DFT results

compound; case; theory; remark; isotropic ⁹¹Zr hyperfine coupling a [MHz]
m-zirconium oxide; complex of a substitutional Mg impurity at the Zr site and a missing O atom, charge -1, spin 1/2, on the O site with 3 Zr at a mean 2.09 Å, about C1 symmetry, nucleus: Zr with 6 O at 2.05 to 2.26 Å, 3.43 Å from the atom with the most spin; DD-PBE0 on HSE06 geometries; "hardly checked against measurements for such a metal; much of the isotropic part may be the PAW potential's error; the isotropic part is numerically unsure by about 3 MHz; the orbital term is left out, and may be large; the isotropic part lacks core polarization"; -50.5